Simulation summary

According to HISS, the (100) surface plane of CuPd₂Fe in I4/mmm, no. 139 (5.8 Å thick film) (remark: doubtful: the cells may be in different spin or electronic states, so their differences needn't come from the stated change) has a magnetic moment of 1.01 μB/atom.